{"compound": "ZnSi2", "space_group": "P6_3/mmc, #194", "system": "(10-15) face", "method": "r²SCAN+D4", "surface energy [J/m2]": 0.7}
{"compound": "AgP3", "space_group": "I-42d, #122", "system": "(101) face", "method": "r2SCAN", "work function [eV]": 4.7}
{"compound": "Ba16GeO17", "space_group": "P2_1/m, #11", "method": "DD-r²SCANH with spin-orbit coupling", "excess of the least direct gap over the band gap by DD-r2SCANH [eV]": 0.00}
{"compound": "Hf2ZrTiN4", "space_group": "R-3m, #166", "method": "r2SCAN", "density [g/cm³]": 10.21, "energy above competing phases [meV/atom]": 52, "cohesive energy [eV/atom]": 7.18, "states at Fermi level [per eV per atom]": 0.33}